formula; space group; case; experiment; functional; surface energy [J/m²]
Nb4MoSb4; I4/m; (110) slab, top layer Sb, then Nb; -; r2SCAN; 0.71
Co2NbSn; Fm-3m; (110) slab, top layer Co2NbSn, then Co2NbSn; -; r2SCAN; 1.70
monoclinic potassium yttrium tungstate; -; (22-1) slab, top layer O, then KWO; -; r2SCAN; 0.72
La3Rh4Ga2Si2; Immm; (010) slab, top layer La3Rh4Ga2Si2, then La3Rh4Ga2Si2; -; r2SCAN; 1.42
CsBC3BrF9; P213; (210) surface, ending in F (out of CsBF2) over F (out of CF4), CF (out of C2F), F (out of 4 F), F, C, F (out of BF), B (out of BF), CsBr2F2, F, CF, 3 F (out of 4 F), C (out of C2F), CF3 (out of CF4), CsBF2, C2F2, CsBF (out of CsBF2) and CF4; -; r2SCAN; 0.07
Sr2MnO4; I4/mmm; (100) slab, top layer Sr2MnO4, then Sr2MnO4; -; r2SCAN+U; 1.35
Ba4PtTi2O10; Cmce; (100) slab, top layer a half layer of O, then 2 O and Ba4PtTi2O4; -; r2SCAN; 0.98
BaCF; C2/m; (111) slab, top layer F, then Ba; -; r2SCAN; 0.34
orthorhombic lead zirconate; -; (010) slab, top layer 2 O, then O; -; r2SCAN; 1.13
BiAsTe3; P21/m; (10-2) slab, top layer Te, then BiTe, As and Te; -; r2SCAN+rVV10; 0.34
ZnPdF5; C2/c; (11-1) slab, top layer Zn, then 2 F; -; r2SCAN; 0.38
Sc2Zr3C4; C2/m; (001) slab, top layer Sc, then C; -; r2SCAN; 1.48
Ti5TaC6; C2/m; (131) slab, top layer Ti5TaC6, then Ti5TaC6; -; r2SCAN; 1.71
Sb2Te3; P-3m1; (0001) surface, ending in Te over Sb; -; r2SCAN+rVV10; 0.15
CaLaCuSe2S; Cmcm; (010) slab, top layer Ca, then 2 Se; -; r2SCAN; 0.49
orthorhombic-I zirconia; Pbca; (121) slab, top layer O, then 4 O; ZrO2 (amorphous): mean surface energy = 0.5 J/m² (surface in air, drop solution calorimetry); r2SCAN; 1.26
VS; P63/mmc; (21-30) surface, ending in S over 2 V, S and S; -; r2SCAN; 1.44
Sr2HfS4; Pbam; (021) slab, top layer a half layer of S, then a half layer of S and Sr; -; r2SCAN+rVV10; 0.66
SrZn11; I41/amd; (210) slab, top layer a half layer of Zn, then Zn and 3 Zn; -; r2SCAN; 1.03
CuZn(OH)3Cl; P21/m; (001) slab, top layer Cl, then 3 H; -; r2SCAN+rVV10; 0.31
Sr5Sb3F; I4/mcm; (112) slab, top layer a half layer of Sr2F2, then Sr; -; r2SCAN+rVV10; 0.69
Th3In5; Cmcm; (111) slab, top layer Th, then Th and 3 In; -; r2SCAN; 1.09
spinel CuCr2Se4; -; (111) slab, top layer a half layer of Cr, then Cu; -; r2SCAN; 0.80
ordered BaSe0.5S0.5; R-3m; (10-14) slab, top layer Ba2SeS, then Ba2SeS; -; r2SCAN+rVV10; 0.45